DFT results

Within DD-PBE0, Ru substituting for Ga in beta-GaSe in P63/mmc (1 in 16) is found to have a calculated highest occupied to lowest unoccupied eigenvalue gap of 0.000 eV.

ordered ZnSe0.25Te0.75 in Cm was studied in DFT (LDA), where its CBM effective mass equals 0.11 m_0.

Within r2SCAN-L, Ba2Cu3AuP8 in C2 (remark: doubtful: it includes the strain energy of another functional's geometry) is found to have an enthalpy of mixing ΔH_mix from the Fddd end members BaAu2P4 and BaCu2P4 of 1.062 meV atom⁻¹.

Li2CaPbCl6 in R3 was studied in hybrid DFT (HSE06), where its calculated largest gap near EF equals 5.253 eV and its calculated highest occupied to lowest unoccupied eigenvalue gap equals 5.253 eV.

LaPt2Ag3 in P6/mmm was studied in DFT (r2SCAN), where its lattice parameter along the a axis equals 5.448 angstrom and its length of lattice vector c equals 4.647 angstrom.

Within vdW-DF-C09, ZnVO3(001) in P-1 (t_film = 19.9 Å) is found to have a largest atomic spin magnetic moment of 0.980 Bohr magnetons.

Within HISS, pyrite-type GeN2(001) in Pa-3 (t_film = 4.7 Å) is found to have an EA of 3.13 eV.

W2Ta5Mo in P4/mmm was studied in DFT (r2SCAN) (remark: doubtful), where its RI at 589 nm equals 2.905.

Within TPSS, a neutral As interstitial in InAl2NAs2 in I-4m2 (30-atom cell, from the pure elements) (remark: doubtful: it includes the strain energy of another functional's geometry) is found to have a ΔEf of 0.29 eV.

Within r2SCAN+rVV10, MnNiSe2 in P-3m1 is found to have a D(E) averaged from about 0.4 eV below to about 0.4 eV above EF of 0.605 states/eV per atom, a spin polarization near EF of -25.18 % and a largest atomic spin magnetic moment of 4.544 Bohr magnetons.

Au2CuSn3(100) in C2/m (t_film = 19.5 Å) was studied in hybrid DFT (HSE06), where its calculated bandgap equals 0.00 eV.

CaScHf2N4(110) in Imma (t_film = 9.1 Å) was studied in hybrid DFT (HSE06) (remark: doubtful: it includes the strain energy of another functional's geometry), where its E_surf equals 1.24 J m-2.

A slab cut parallel to the (0001) plane of Ta2WCo9 (slab thickness ca. 12 Å, Miller indices {111} in the underlying cubic lattice, Rh substitution at the outermost Co positions) was studied in hybrid DFT (HSE06), where its calculated bandgap equals 0.00 eV.

Ti4Fe(110) in I4/m (t_film = 15.0 Å) was studied in MS-PBEl, where its D(E) averaged from about 0.2 eV below to about 0.2 eV above EF equals 1.092 states/eV per atom.

Within DFT (r2SCAN), a neutral Mo vacancy (next to 8 Mo) in W3Mo5 in Im-3m (32-atom cell, W-rich) is found to have a ΔEf of 3.22 eV.

Within PET-OMAD-S (machine-learned potential), neutral V_Zr in Hf2ZrC3 in P-3m1 (36-atom supercell, elemental reference states) is found to have a ΔEf of 9.44 eV.

Ba_Sr (12-fold site) in Ruddlesden–Popper Sr3Ti2O7 in I4/mmm (1 in every 6 substituted) was studied in DFT (r2SCAN), where its lattice parameter along the a axis equals 3.930 angstrom, its length of lattice vector c equals 20.47 angstrom, its mean distance between the dopant and its 12 nearest neighbours equals 2.805 angstrom and its volume change per atom equals 1.522 %.

Sc5Bi4Te(100) in I4/m (t_film = 9.3 Å) was studied in N12, where its D(E) averaged from about 0.2 eV below to about 0.2 eV above EF equals 0.425 states/eV per atom.

Within PET-OMat-S (machine-learned potential), Sb substituting for As in BaHfAs2O8 in P-3 (1 in 6) is found to have a substitution energy of 0.89 eV.

The (10-11) surface of 4H-Ag in P63/mmc (11.4 Å film) was studied in r2SCAN+D3(BJ), where its D(E) averaged from about 0.2 eV below to about 0.2 eV above EF equals 0.290 states/eV per atom.

BaCaZn2Sn2 in C2/m was studied in DFT-PBEsol, where its lattice parameter along the a axis equals 8.082 angstrom, its cell parameter along the b axis equals 4.685 angstrom, its length of lattice vector c equals 8.328 angstrom, its crystallographic density Dx equals 5.747 g/cm^3, its average nearest-neighbour interatomic distance equals 2.919 angstrom and its mean interatomic distance between barium and its 14 nearest neighbouring atoms equals 3.741 angstrom.

Within DFT-PBEsol, Ag4Al5 in P-1 is found to have a D(E) averaged from about 0.2 eV below to about 0.2 eV above EF of 0.296 states/eV per atom, a GH of 32.02 GPa, a Young's modulus (Voigt–Reuss–Hill average) of 86.89 GPa, a νH of 0.357, a polycrystalline longitudinal sound velocity of 4.718 km s⁻¹ and a polycrystalline transverse sound velocity of 2.227 km s⁻¹.

Within PBEsol+DMFT, an ultrathin sheet of MnTeMoO6 in P21212 (2 monolayers) (remark: not the ground state) is found to have a maximum PM-phase persistent d-shell moment of 4.841 Bohr magnetons and a largest equal-time local magnetic moment of any d shell of 4.857 Bohr magnetons.

Within DFT (r2SCAN), Sb_Ge (6-fold site) in EuCoGe3 in I4mm (1 in every 15 substituted) is found to have a D(E) averaged from about 0.4 eV below to about 0.4 eV above EF of 1.147 states/eV per atom, a spin polarization near EF of 69.19 %, a cell spin magnetic moment of 33.63 Bohr magnetons and a largest atomic spin magnetic moment of 6.768 Bohr magnetons.